First-principles data

Task: estimate the r²SCAN result for interstitial H in ScIrO4 in P21/c.
Answer: E_bind (single H interstitial) 1.08 eV, partial atomic volume of a single added H atom 2.9 Å3 and H-induced change in net cell magnetic moment (one atom added) 1 μ_B

Q: What does r²SCAN give for a Hᵢ center in ZrPd₃Si₃ in Cmcm (remark: in a cell of 28 atoms)?
A: The E_bind (single H interstitial) is -0.60 eV and the partial atomic volume of a single added H atom is 3.3 Å3.